DFT results

ZrO2:Y,Cl (P21/c monoclinic) with 3.12% cation-site Y and 1.56% anion-site Cl, stress-free, one quasi-random Zr31YO63Cl cell by r2SCAN+rVV10 => density 5.822 g/cm³, effective polar phonon frequency 341 cm-1
Ta2N in #164, copper atoms randomly occupying tantalum lattice sites, 12.1 per 100 lattice sites, or 18% of the Ta sites by DFT (PBEsol) => density 14.2 g/cm³, volume change from the perfect crystal with as many sites (uncertain by 0.5 points or more) -1.8 %
solid Mo(iPr-amd)(C3H7N)Cl3 (C3H7N has SMILES CC(C)[N-2]), molecular crystal, space group P21/c, 8 formula units per primitive cell, hypothetical packing copied from the W analogue, an ordered model of a disordered crystal by rev-vdW-DF2 => density 1.522 g/cm³, lattice constant along the unique axis 13.627 Å
wurtzite ZnO with Mn on 4.17% of the cation sites, stress-free, one quasi-random Zn46Mn2O48 cell by r2SCAN+rVV10 => density 5.714 g/cm³
Pca2₁ ZrO2 with 12.5% Sc on cation sites, compensated by vacancies on 3.12% of O sites, (001) film at 0% biaxial strain, one quasi-random Zr28Sc4O62 cell by r2SCAN+rVV10 => density 5.721 g/cm³, effective polar phonon frequency 262 cm-1
W in Im-3m, randomly placed F atoms on W sites, 6.0 per 100 lattice sites by DFT (PBEsol) (remark: many defects may have changed form on relaxing) => density 18.7 g/cm³, volume change from the perfect crystal with as many sites (uncertain by 0.5 points or more) -0.7 %
NiSi in #62, hafnium atoms randomly occupying silicon lattice sites, 12.0 per 100 lattice sites, or 24% of the Si sites by DFT (PBEsol) (remark: the lattice partly rebuilt itself on relaxing; a cell changed shape, which a film might not allow; not fully relaxed) => density 8.13 g/cm³, volume change from the perfect crystal with as many sites (uncertain by 0.5 points or more) 6.0 %
solid Al3(C6H18PSi2)3H6 (C6H18PSi2 has SMILES C[Si](C)(C)[P-][Si](C)(C)C), molecular crystal, space group P63 by rev-vdW-DF2 => density 1.053 g/cm³, lattice constant a 11.736 Å, lattice constant c 16.373 Å, lowest optical phonon wavenumber at Γ 10 cm-1